First-principles data

| Formula | Symmetry | Case | Functional | Result |
|---|---|---|---|---|
| CaY2Sb3 | Immm | - | r2SCAN | E$_{form}$ -1.23 eV/atom |
| Gd2Zr2O7 | Fd-3m | - | HSE06, on the structure from r²SCAN | ε$_{∞}$ 4.19 |
| KTi3N4 | P3m1 | - | r2SCAN | modulus of rigidity (G) 91 GPa; Young modulus 234 GPa |
| tetragonal SnAlRh$_{2}$ | P4/mmm | - | r2SCAN | net magnetic moment μ 0.00 μB/atom |
| orthorhombic PdSrO$_{3}$ | Cmcm | - | r²SCAN+rVV10 | atomic volume 12.1 Å3/atom |
| monoclinic GaP$_{6}$N$_{11}$ | Cm | - | r²SCAN+rVV10 | modulus of rigidity (G) 130 GPa; Young modulus 316 GPa |
| Ba3FeW2O12 | C2/c | - | r2SCAN | maximum local magnetic moment 1.28 Bohr magnetons; magnetisation μ$_{0M}$ 0.00 T; ferromagnetic stabilization energy relative to the lowest competing magnetic order -2 meV per magnetic atom |
| HfGe2F8 | P-1 | - | r²SCAN+rVV10 | net magnetic moment μ 0.00 μB/atom |
| Zn16PbSn8Si7P32 | P-4 | - | r²SCANh | atomic volume 20.9 Å3/atom |
| hexagonal Sc$_{2}$B$_{2}$Bi | P$\bar{6}$m2 | - | a learned potential, on slabs that it relaxed and DFT didn't | average surface energy of the equilibrium crystal shape from slabs relaxed with a machine-learned potential rather than DFT 1.29 J m-2; Wulff area fraction of the main facet family from slabs relaxed with a machine-learning potential but not with DFT 32 %; equilibrium crystal shape (ECS) flatness (slabs relaxed by ML potential, not DFT) 1.41; Wulff shape elongation (MLIP-relaxed slabs, no DFT relaxation) 1; Wulff shape sphericity (MLIP-relaxed slabs, no DFT relaxation) 0.95 |
| orthorhombic Ca$_{3}$GeSe$_{3}$S | Pmn2$_{1}$ | - | r²SCAN+rVV10 | bulk modulus B 54 GPa |
| trigonal AuHf$_{2}$B$_{3}$ | P$\bar{3}$m1 | - | r2SCAN | calculated band gap 0.00 eV |
| Mn4Fe6Hg3 | P-4m2 | - | r2SCAN | D$_{calc}$ 9.73 g/cm^3; energy relative to the most stable decomposition products 75 meV atom⁻¹; crystal binding energy relative to isolated atoms 3.18 eV/atom; D(E$_{F}$) 0.66 per eV per atom |
| Cs2PdGeO4 | P42/m | - | HSE06 | calculated E$_{g}$ (direct) 1.86 eV; calculated band gap with SOC 1.84 eV |
| monoclinic MgBa$_{2}$O$_{3}$ | C2/c | - | HSE06 | calculated E$_{g}$ (direct) 5.08 eV |
| Mg2ZrN2 | P-3m1 | - | r²SCAN+rVV10 | E$_{form}$ -1.25 eV/atom |
| cubic CdPtTi$_{6}$ | Pm$\bar{3}$ | - | r2SCAN | calculated band gap 0.00 eV |
| hexagonal TiAs | P6$_{3}$/mmc | - | LAK | net magnetic moment μ 0.00 μB/atom |
| triclinic ThPtLaN$_{3}$ | P$\bar{1}$ | - | r2SCAN | D$_{calc}$ 10.85 g/cm^3; energy relative to the most stable decomposition products 44 meV atom⁻¹; crystal binding energy relative to isolated atoms 6.29 eV/atom; D(E$_{F}$) 0.03 per eV per atom |
| tetragonal TiFeSr$_{2}$O$_{6}$ | P4/mmm | neutral oxygen-site vacancy | r²SCAN+U | ΔM$_{tot}$ per vacancy 1.92 Bohr magnetons |
| (010) orthorhombic TcHfSi$_{2}$ surface | Pbam | - | r2SCAN | surface energy σ 2.15 J m-2 |
| trigonal Al$_{2}$Ni$_{3}$Sc | P$\bar{3}$m1 | - | r2SCAN | modulus of rigidity (G) 68 GPa; Young modulus 176 GPa |
| hexagonal Th$_{3}$Ba$_{2}$CSb$_{3}$ | P6$_{3}$/mcm | - | r2SCAN | D$_{calc}$ 8.17 g/cm^3; crystal binding energy relative to isolated atoms 5.03 eV/atom; D(E$_{F}$) 0.765 per eV per atom |
| orthorhombic ordered PbZr$_{0.4}$Ti$_{0.6}$O$_{3}$ | Pmm2 | thallium-for-lead substitution | the study of a defect (r²SCAN, along one configuration coordinate) | total Huang-Rhys (HR) factor of the defect centre 22.8 |